| formula | system | functional | remark | EB(Mo 3d5/2) (EF = 0, calibrated to one experimental line) [eV] | Mo 3d5/2 CLS relative to the substrate component [eV] |
|---|---|---|---|---|---|
| Mo(110)-(2×1) with 0.5 ML of O in threefold hollow sites | surface Mo atom (bonded to H, O and 10 Mo; 1.2 Å below the adsorbate-free surface's top heavy atom) beside reacted CF3COOH (split into C2F3O2 (on Mo) and H (on Mo)), surface coverage 0.89 nm⁻² | RPBE ΔSCF on r2SCAN+rVV10 geometries | its lab check passed, but had no case like this; other products may be lower | 228.06 | 0.16 |